Computed values

PBEsol ΔSCF on r2SCAN+rVV10 geometries run on α-cristobalite SiO₂(101) with 4.9 Q³ silanols/nm², surface O atom (bonded to H and Si, and to Al of the adsorbate; 0.1 Å above the adsorbate-free surface's top heavy atom) beside intact adsorbed AlCl, coverage 0.61 per nm² (remark: its lab check passed, but had no case like this; at best metastable, as a reacted form is lower) finished: O 1s XPS binding energy referred to the vacuum level of the surface before adsorption and calibrated to a single measured peak = 539.25 eV, O 1s BE shift from the substrate signal = 1.31 eV
PBEsol ΔSCF on r2SCAN+rVV10 geometries run on fluorinated monoclinic HfO₂(-111) surface (18.3 F/nm²), surface O atom (bonded to 2 Hf; 3.6 Å below the adsorbate-free surface's top heavy atom) beside intact adsorbed SiMe2(NMe2)2, coverage 0.76 per nm² (remark: its lab check passed, but had no case like this; the surface is metastable, as it has a lower form; a bond of the surface opens) finished: O 1s XPS binding energy referred to the vacuum level of the surface before adsorption and calibrated to a single measured peak = 536.84 eV, O 1s BE shift from the substrate signal = -0.99 eV